Computed values

Rb2LiAlH6 in Fm-3m, no. 225 by HSE06+BSE → median energy of the optical transitions 5.233 eV
Bi2InO4F in C2/m, no. 12, (001) in-plane biaxial strain of +1.6% by HSE06+BSE → median energy of the optical transitions 5.999 eV
BaAg2SnSe3Te in P1, no. 1, (001) in-plane biaxial strain of -3% by MS-B86bl → median energy of the optical transitions 4.042 eV, energy relative to the unstrained cell 7.334 meV/atom, mean in-plane stress, positive in tension -1.221 GPa
Ag2ZnSiO4 in I-4, no. 82 by PBEsol → median energy of the optical transitions 6.855 eV
Cs2AgSbF6 in Fm-3m, no. 225 by r2SCAN → median energy of the optical transitions 9.557 eV
AuCl3 in P21/c, +3% shear strain between [001] and [010] by r2SCAN+D3(BJ) → median energy of the optical transitions 4.520 eV, energy relative to the unstrained cell 0.927 meV/atom, shear stress 0.379 GPa
Na2TlCl5 in I4mm, no. 107 by PBEsol → median energy of the optical transitions 7.910 eV
Ag3AlGa2S6 in P31m, P31m order with 67% unlike pairs by MN15-L → median energy of the optical transitions 5.950 eV
CaNbVO6 in Cm, no. 8, shear strain of +3% between the [010] and [100] directions by Hartree-Fock → median energy of the optical transitions 17.75 eV
lutetium phosphate (LuPO4) in I4_1/amd, no. 141, at the lattice parameters of LuSbO4 by PBEsol → median energy of the optical transitions 9.273 eV
Rb2GeBr3Cl2I in Cm, no. 8, Cm ordering, 60% unlike pairs by rMGGAC → median energy of the optical transitions 8.846 eV
B3N2P in Fmm2, no. 42, at 3 gigapascals by r2SCAN+D3(BJ) → median energy of the optical transitions 4.773 eV
8H-silicon carbide in P6_3mc, no. 186, shear strain of +3.6% between the [11-20] and [1-100] directions by r2SCAN → median energy of the optical transitions 7.991 eV, energy relative to the unstrained cell 8.631 meV/atom, shear stress 7.436 GPa
antimonselite (antimony selenide) by r2SCAN → median energy of the optical transitions 2.902 eV
Y2Sc2InN5 in Immm by r2SCAN → median energy of the optical transitions 5.253 eV, energy relative to the Imm2 order 5.496 meV/atom
TeSe3O8 in Pm, -1% uniaxial strain along [010] by rev-vdW-DF2 → median energy of the optical transitions 6.115 eV, energy relative to the unstrained cell 0.641 meV/atom, uniaxial stress, positive in tension -1.188 GPa